Sn at the Σ11 (332) symmetric tilt grain boundary about [1-10] in bcc Mo, areal solute density 1/0.93 nm⁻²; DFT-r2SCAN (remark: only its sign was checked against measurements); Rice-Wang change in work of separation per solute atom, solute left in its as-cleaved position (negative if embrittling): -1.33 eV; Δ(2γ_int), solute left at its as-cleaved site: -0.23 J m-2
amorphous In-Ga oxide (In:Ga = 1:1), In atom (bonded to 6 O at 2.10 to 2.36 Å) (the lower in coupling of 2 such), defect-free, quenched sample 3; r²SCAN with semicore states (remark: such values missed their lab check, which had only other elements; a learned potential made the glass); ¹¹⁵In NQCC (C_Q): 74 MHz
gaseous TaO, name: tantalum monoxide; ωB97M-V//ωB97X-D3(BJ); energy of the relaxed cation relative to the cation at the neutral geometry: -0.03 eV; ΔE_relax (anion, neutral geometry → anion geometry): -0.04 eV
amorphous indium-gallium oxide (3:1 In:Ga), O atom (bonded to 2 In and 1 Ga; 3.05 Å from the defect) at an O vacancy holding one H (charge +1; as H on metal; the missing O was bonded to 3 In and 1 Ga; nearest metals Ga at 1.8 Å, In at 2.3 Å, In at 2.4 Å, In at 2.8 Å and In at 3.7 Å); DFT-r2SCAN (remark: not checked against measurements; a learned potential made the glass; without the cell's charged background, about 0.2 eV higher per unit of positive charge; with the core hole its sign may differ); initial-state O 1s core-level binding energy shift relative to the O average in the defect-free film: 0.12 eV; initial-state chemical shift of the O 1s XPS binding energy from the same atom's defect-free value: -0.03 eV